Calculations on orthorhombic CaO3V (space group Pnma) with OFR2 yield a density of states within about 0.4 eV of the Fermi level of 0.402 states/eV per atom.
With LDA, we obtain for Al7InAs8 (space group P-3m1) a density of states within about 0.4 eV of the Fermi level of 0.274 states/eV per atom.
With GAM, we obtain for Ba2GaTe4 (space group P21/m) a density of states within about 0.4 eV of the Fermi level of 0.098 states/eV per atom.
Calculations on pyrite-type Bi2Pt with LAK yield a density of states within about 0.4 eV of the Fermi level of 0.399 states/eV per atom.